Simulation summary

Formula; Space group; Case; Theory; Result
Ba3FeO4; R-3c; Cu substituting for Fe, 1 in 4; HSE; "theoretical electronic gap between occupied and empty levels 1.623 eV; total spin magnetic moment of the cell 13 Bohr magnetons; largest local spin magnetic moment μ_spin 3.505 Bohr magnetons"
Li3PSO3; Cm; -; MACE-MPA-0 (machine-learned potential); average volume per atom 12.4 Å^3/atom